Simulation summary

At the r2SCAN level, Ca4RhZn [C2/c, no. 15] shows a surface energy of the most stable facet and termination of 0.45 J m-2 and a WF of the most easily formed facet in its most stable termination of 2.72 eV.
At the r2SCAN level, Fe5Co2 [R-3m] shows a G of 109 GPa and an E of 276 GPa.
At the r2SCAN level, Ni2InGe [P2_1/m, no. 11] shows a mean atomic volume of 15.2 Å³/atom.
According to the study of adsorption in HSE06+D4 (starting from r2SCAN's structures), the (0001) surface of La2ZnPdO6 [R-3] has a H adsorption energy (HSE06+D4) of -1.342 eV.
At the r2SCAN+rVV10 level, Ho5SbTe5 [C2/m, no. 12] shows an E_f of -1.60 eV per atom.
At the r2SCAN+rVV10 level, Sb2SiTe4 [R3m, no. 160] shows an E_f of -0.02 eV per atom.
At the r2SCAN level, Ba2La3Ti3NbO15 [P3c1] shows a clamped-ion permittivity ε∞ computed with the r2SCAN functional of 5.02.
According to r2SCAN+rVV10, the Ba2CuO3(110) surface [Immm, no. 71] has a surface formation energy of 0.73 J m-2.
At the r2SCAN level, Mg4SiS6 [Cc, no. 9] shows a theoretical density of 2.22 g/cm^3, a decomposition energy ΔEd (compound minus competing phases) of 44 meV/atom and a cohesive energy per atom of 4.07 eV per atom.
At the HSE06+D3 level, Bi4CdTe7 [P-3m1, no. 164] shows a mean atomic volume of 31.4 Å³/atom.
According to a search for hops corrected in HSE06 (with a learned potential, which alone relaxed some or all structures), Mg2MnWO6 [R3] has a HSE06 migration barrier of interstitial Cu along the lowest-energy path of 0.847 eV.
At the the study of adsorption in HSE06+D4 (starting from r2SCAN's structures) level, the LiMgZr(0001) surface [P-3m1, no. 164] shows a H adsorption energy (HSE06+D4) of -0.82 eV, a S adsorption energy (HSE06+D4) of -2.61 eV and a HSE06+D4 adsorption energy difference (H minus S) of 1.79 eV.